DFT results

CuPd6W (#123); r2SCAN meta-GGA; σ_abs/V for a small spherical nanoparticle in water at λ = 400–700 nm: 8.8 μm²/μm³; σ_abs/V for a small spherical nanoparticle in water at λ = 700–1350 nm: 2.4 μm²/μm³
HoTaO4 (P2/c); r2SCAN meta-GGA; enthalpy of formation: -3.59 eV atom⁻¹
Fe2GaO5B (#55); r2SCAN+U; second-order elastic constant C11: 325 GPa; second-order elastic constant C12: 139 GPa; second-order elastic constant C13: 110 GPa; second-order elastic constant C22: 329 GPa; second-order elastic constant C23: 115 GPa; second-order elastic constant C33: 240 GPa
SnZnMg (#186); r2SCAN meta-GGA; ε_2 at 3 eV excluding the intraband (Drude) term: 24; ε_2 at 5 eV excluding the intraband (Drude) term: 3.5